First-principles data

| Formula | Space group | Case | experiment | Method | Remark | Result |
|---|---|---|---|---|---|---|
| hexagonal CsV<sub>3</sub>O<sub>6</sub>(SeO<sub>3</sub>)<sub>2</sub> | P6<sub>3</sub> | - | - | r2SCAN | - | rms displacement along one axis at 0 K (Cs) 0.049 Å; rms displacement along one axis at 0 K (V) 0.040 Å; rms displacement along one axis at 0 K (Se) 0.039 Å; rms displacement along one axis at 0 K (O) 0.060 Å |
| monoclinic RbZn(HSeO<sub>3</sub>)<sub>2</sub>Cl | P2/c | vacancy on the H sublattice (VH) | - | HSE06 | - | transition level above valence band (+1/0) 1.00 eV; transition level below conduction band (+1/0) 4.91 eV; transition level above valence band (0/-1) 1.62 eV; transition level below conduction band (0/-1) 4.28 eV |
| rhombohedral Fe<sub>12</sub>GaSi<sub>3</sub> | R-3m | - | - | r2SCAN+SOC | - | magnetic anisotropy constant 0.40 MJ/m³; magnetic anisotropy energy 0.038 meV per magnetic atom; magnetic anisotropy field 0.57 T; magnetic hardness parameter 0.40; bound on the energy product 540 kJ/m³ |
| monoclinic Y<sub>8</sub>PtAg<sub>2</sub> | C2/m | - | - | r2SCAN | - | plasma frequency 1.51 eV; rms Fermi velocity 1.93 ×10⁵ m/s; resistivity times mean free path 44.1 ×10⁻¹⁶ Ω m²; lowest plasma frequency 1.24 eV; highest plasma frequency 1.71 eV; resistivity times mean free path along best axis 32.1 ×10⁻¹⁶ Ω m² |
| RuBi4I2 | I4/m | - | - | r2SCAN+SOC | The undoped crystal's own electrons and holes change the coefficient by 10 μV/K or more up to 10¹⁹ per cm³ at 600 K and up to 10²⁰ at 900 K, and the second set's often at heavier doping and lower temperature too. Those values, of which some even have their sign reversed, hang on the gap, and on giving electrons and holes the same relaxation time. r2SCAN usually makes a gap too narrow. HSE06 gives these bands a gap of 0.83 eV | undoped carriers of each sign (300 K) 9e+14 per cm³ |
| orthorhombic Zr<sub>3</sub>CoIr<sub>2</sub>ZnAl<sub>2</sub> | Amm2 | 193Ir Mössbauer spectrum | - | r2SCAN | - | quadrupole splitting (Ir) 5.90 mm/s; field gradient Vzz (Ir) 38.1 ×10²¹ V/m²; field gradient's asymmetry (Ir) 0.14 |
| ferroelectric orthorhombic HfO<sub>2</sub> | - | substitutional Be impurity at the Hf site (BeHf), growth conditions most conducive to defect formation | - | r2SCAN with HSE06 band edges | further charges may be stable | formation energy with Fermi level in mid gap 1.00 eV |
| trigonal SrFeTeO<sub>6</sub> | P-31c | - | - | r2SCAN+SOC | - | magnetic anisotropy constant 1.26 MJ/m³; magnetic anisotropy energy 0.97 meV per magnetic atom; magnetic anisotropy field 8.4 T; magnetic hardness parameter 3.34; bound on the energy product 28 kJ/m³ |
| orthorhombic Mg<sub>3</sub>ZnO<sub>4</sub> | Cmmm | H interstitial (H<sub>i</sub>), growth conditions most conducive to defect formation | - | r2SCAN with HSE06 band edges | - | formation energy with Fermi level in mid gap 1.74 eV |
| NbI3 | C2/c | - | - | r2SCAN+rVV10 | - | electron mass (along b) 5.6 m_e; electron mass (along c) 8.0 m_e; electron mass (along a) 40 m_e |
| orthorhombic CaMn<sub>2</sub>O<sub>4</sub> | Fddd | - | CaMn2O4 (orthorhombic, Pbcm): Néel temperature 225 K | r2SCAN | - | Neel temperature 103 K; mean field temperature 231 K; Curie Weiss temperature -352 K; magnon bandwidth 38 meV; fastest magnon speed 13 km/s; slowest magnon speed 5.4 km/s |
| orthorhombic CaFe<sub>2</sub>Ga | Pmma | - | - | r2SCAN+SOC | - | orbital moments (spins along c, Ga) 0.003 μB; orbital moments (spins along a, Ga) -0.004 μB |
| orthorhombic Ca<sub>8</sub>Rh<sub>3</sub>Au<sub>2</sub> | Cmmm | 197Au Mössbauer spectrum | - | r2SCAN | - | quadrupole splitting (Au) -0.45 mm/s; field gradient Vzz (Au) -4.24 ×10²¹ V/m²; field gradient's asymmetry (Au) 0.04 |
| orthorhombic IrPtZn<sub>6</sub> | Fmmm | 193Ir Mössbauer spectrum | - | r2SCAN | - | quadrupole splitting (Ir) 2.31 mm/s; field gradient Vzz (Ir) 13.5 ×10²¹ V/m²; field gradient's asymmetry (Ir) 0.84 |
| Tl(0001) on LiF(001) (rock salt structure) | - | - | - | r2SCAN+rVV10 | - | spacing 3.18 Å |
| CaPtAu2Ga4 | R-3m | - | - | r2SCAN | - | field gradient Vzz (Au) 28.7 ×10²¹ V/m²; field gradient's asymmetry (Au) 0.00; quadrupole coupling size (Au) 380 MHz; highest NQR line (Au) 190 MHz |